Simulation summary

| Crystal | Symmetry | System | Method | Remark | Result |
|---|---|---|---|---|---|
| MgZn3SSe3 | Cm | Sb substituting for Mg, 1 in 4 | GGA-PBEsol | doubtful | ΔE$_{sub}$ 3.94 eV |
| Ga | - | (010) film, about 12 Å thick, with Al for the outermost Ga | vdW-DF-cx | doubtful | density of electronic states g(E) within roughly 0.2 eV on either side of the Fermi level 0.406 states/eV per atom |
| Y3Rh2AuIn3 | P-62m | Cd substituting for In, 11.1% Cd | r2SCAN+SOC | - | density of electronic states g(E) within roughly 0.4 eV on either side of the Fermi level 0.607 states/eV per atom |
| BiAsS3 | Pnma | - | r2SCAN meta-GGA | - | computed electronic band gap 1.13 eV |
| Ca-Mg-In compound Ca$_{3}$MgIn | Cmcm | - | PET-OMAD-S (machine-learned potential) | - | volume 30.7 Å³/atom |
| Mg-Co compound Mg$_{13}$Co | C2/m | neutral Mg vacancy defect (site 2 of 5), Mg-rich case, periodic cell with 28 atoms | r2SCAN meta-GGA | - | formation energy E$_{f}$ 1.00 eV |
| radium strontium fluoride (RaSr$_{2}$F$_{6}$) | I4/mmm | (100) surface plane, film thickness 6.3 Å | GGA-PBEsol | - | CBM depth below vacuum 0.99 eV |
| titanium aluminum oxide (Ti$_{7}$AlO$_{12}$) | P1 | - | r2SCAN meta-GGA | - | average distance from Ti to its 6 nearest neighbors 2.066 Å |